Simulation summary

Q: What does DFT-r2SCAN give for a Zn-for-Au substitution in La3AuGa3Ge2 [P31m] (1 out of 6) (remark: doubtful: the cells may differ in a second way, such as a distortion that only some of them made, so their differences needn't come from the stated change)?
A: The N(E) within ~0.4 eV of EF is 0.433 states/eV per atom.

Q: What does DFT-r2SCAN give for a (10-10)-oriented film of Na3Ba3As2Bi (thickness ≈ 7 Å, indices referred to the ordered cell, Ca substituted for the outermost Ba)?
A: The IP is 3.06 eV.

Task: estimate the DFT-r2SCAN result for the (010) surface of MnBiS2Cl [Pnma] (5.7 Å film) (remark: not the ground state).
Answer: net spin moment 1.00 μB/atom

Q: What does DFT-r2SCAN give for Ti5Zn2Ga5 [C2/m]?
A: The formation enthalpy is -0.42 eV per atom.